Simulation summary

formula; symmetry; method; result
orthorhombic CaY₃Pt₂; No. 26; r2SCAN; "ε2 at 3 eV excluding the intraband (Drude) term 6.1; ε2 at 5 eV excluding the intraband (Drude) term 9.6"
rhombohedral Ca₂YMg₉; No. 166; r2SCAN; "ε2 at 3 eV excluding the intraband (Drude) term 6.8; ε2 at 5 eV excluding the intraband (Drude) term 2.1"
Mg2Pt2Al; Immm; r2SCAN; "ε2 at 0.5 eV excluding the intraband (Drude) term 43; ε2 at 0.75 eV excluding the intraband (Drude) term 23; ε2 at 1 eV excluding the intraband (Drude) term 17; ε2 at 1.25 eV excluding the intraband (Drude) term 7.7; ε2 at 1.5 eV excluding the intraband (Drude) term 5.0; ε2 at 2 eV excluding the intraband (Drude) term 4.2"
tetragonal ScRuGa₅; No. 123; r2SCAN; "ε2 at 0.5 eV excluding the intraband (Drude) term 71; ε2 at 0.75 eV excluding the intraband (Drude) term 34; ε2 at 1 eV excluding the intraband (Drude) term 21; ε2 at 1.25 eV excluding the intraband (Drude) term 21; ε2 at 1.5 eV excluding the intraband (Drude) term 25; ε2 at 2 eV excluding the intraband (Drude) term 16"
tetragonal La₂Ni₃AgGa₄; No. 115; r2SCAN; "ε2 at 3 eV excluding the intraband (Drude) term 11; ε2 at 5 eV excluding the intraband (Drude) term 6.8"
monoclinic Y₆SnSe₃S₂; No. 12; r2SCAN; "ε2 at 3 eV excluding the intraband (Drude) term 5.2; ε2 at 5 eV excluding the intraband (Drude) term 6.8"
tetragonal Ca₂Rh₄Ge₃Sb; No. 115; r2SCAN; "ε2 at 0.5 eV excluding the intraband (Drude) term 66; ε2 at 0.75 eV excluding the intraband (Drude) term 48; ε2 at 1 eV excluding the intraband (Drude) term 30; ε2 at 1.25 eV excluding the intraband (Drude) term 29; ε2 at 1.5 eV excluding the intraband (Drude) term 29; ε2 at 2 eV excluding the intraband (Drude) term 12"
tetragonal Y₄Ni₃Bi₈; No. 115; r2SCAN+rVV10; "ε2 at 3 eV excluding the intraband (Drude) term 12; ε2 at 5 eV excluding the intraband (Drude) term 8.6"
orthorhombic Hf₅Ru₆Sb; No. 71; r2SCAN; "ε2 at 0.5 eV excluding the intraband (Drude) term 25; ε2 at 0.75 eV excluding the intraband (Drude) term 15; ε2 at 1 eV excluding the intraband (Drude) term 14; ε2 at 1.25 eV excluding the intraband (Drude) term 19; ε2 at 1.5 eV excluding the intraband (Drude) term 27; ε2 at 2 eV excluding the intraband (Drude) term 20"
tetragonal ZrInSn₂; No. 123; r2SCAN; "ε2 at 3 eV excluding the intraband (Drude) term 17; ε2 at 5 eV excluding the intraband (Drude) term 8.9"
monoclinic Pd₃Pt₄Zn₂; No. 12; r2SCAN; "ε2 at 0.5 eV excluding the intraband (Drude) term 112; ε2 at 0.75 eV excluding the intraband (Drude) term 68; ε2 at 1 eV excluding the intraband (Drude) term 45; ε2 at 1.25 eV excluding the intraband (Drude) term 32; ε2 at 1.5 eV excluding the intraband (Drude) term 25; ε2 at 2 eV excluding the intraband (Drude) term 17"
Ag2AuZn2; Immm; r2SCAN; "ε2 at 3 eV excluding the intraband (Drude) term 6.7; ε2 at 5 eV excluding the intraband (Drude) term 3.6"